Computed values

Compound & Space group & Functional & Result & measured \\
\hline
cubic NaLa$_3$GeTe$_3$ & Pm-3m, cubic & r2SCAN+rVV10 & ρ$_{calc}$ 5.66 g/cc; cohesion energy 4.73 eV per atom; density of states at the Fermi level 0.053 per eV per atom & - \\
high-temperature hexagonal BaAl$_2$O$_4$ & - & r2SCAN+rVV10 & ρ$_{calc}$ 4.11 g/cc; energy relative to competing phases -13 meV per atom; cohesion energy 6.38 eV per atom & BaAl2O4 (P63): density = 3.99 g/cm³ \\
orthorhombic IrP$_2$ & Fdd2, orthorhombic & r2SCAN & ρ$_{calc}$ 9.18 g/cc; energy relative to competing phases 29 meV per atom; cohesion energy 5.43 eV per atom & IrP2 (P21/c): density = 9.325 g/cm³ (x-ray) \\
rhombohedral BeW$_6$O$_{12}$ & R-3, rhombohedral & r2SCAN & ρ$_{calc}$ 9.34 g/cc; energy relative to competing phases 20 meV per atom; cohesion energy 6.63 eV per atom & - \\
tetragonal Na$_2$ZnSiSe$_4$ & I-42m, tetragonal & r2SCAN & ρ$_{calc}$ 4.17 g/cc; energy relative to competing phases 38 meV per atom; cohesion energy 3.24 eV per atom & - \\
hexagonal BaC$_{18}$H & P-6, hexagonal & r2SCAN & ρ$_{calc}$ 2.94 g/cc; cohesion energy 7.15 eV per atom; density of states at the Fermi level 0.109 per eV per atom & - \\
InSb & - & r2SCAN+rVV10 & ρ$_{calc}$ 5.65 g/cc; energy relative to competing phases -185 meV per atom; cohesion energy 2.91 eV per atom & density = 5.78 g/cm³ (300 K), cohesive energy = 542 kJ/mol, or 2.81 eV per atom (heats of formation) \\
AlO$_3$Ti & C2 & r2SCAN+U & ρ$_{calc}$ 4.23 g/cc; energy relative to competing phases 52 meV per atom & - \\
trigonal Sc$_3$ZrTc$_8$ & P3m1, trigonal & r2SCAN & ρ$_{calc}$ 8.30 g/cc; energy relative to competing phases 0 meV per atom; cohesion energy 5.99 eV per atom; density of states at the Fermi level 1.06 per eV per atom & - \\
Cu2Al2Te3Se & Fmm2 & r2SCAN+rVV10 & ρ$_{calc}$ 5.23 g/cc; energy relative to competing phases 22 meV per atom; cohesion energy 3.69 eV per atom & - \\
PbSb4Te4 & P-3m1 & r2SCAN & ρ$_{calc}$ 6.63 g/cc; cohesion energy 2.62 eV per atom; density of states at the Fermi level 0.019 per eV per atom & - \\
monoclinic K$_4$Cu$_3$O$_2$(BO$_3$) & P2$_1$/m, monoclinic & r2SCAN+U & ρ$_{calc}$ 3.08 g/cc; energy relative to competing phases 47 meV per atom & - \\
cubic Ho$_4$NiGa$_{12}$ & Im-3m, cubic & r2SCAN & ρ$_{calc}$ 8.50 g/cc; energy relative to competing phases 7 meV per atom; density of states at the Fermi level 0.17 per eV per atom & - \\
ScNi2Ge & Fm-3m & r2SCAN & ρ$_{calc}$ 7.34 g/cc; energy relative to competing phases 120 meV per atom; cohesion energy 4.83 eV per atom; density of states at the Fermi level 0.54 per eV per atom & - \\
Sr4Ta3VO12 & Im-3m & r2SCAN & ρ$_{calc}$ 7.32 g/cc; energy relative to competing phases 33 meV per atom; cohesion energy 6.68 eV per atom; density of states at the Fermi level 0.12 per eV per atom & - \\
hexagonal Sc$_4$Zr$_5$ & P6/mmm, hexagonal & r2SCAN & ρ$_{calc}$ 5.00 g/cc; energy relative to competing phases 23 meV per atom; cohesion energy 4.94 eV per atom; density of states at the Fermi level 0.76 per eV per atom & - \\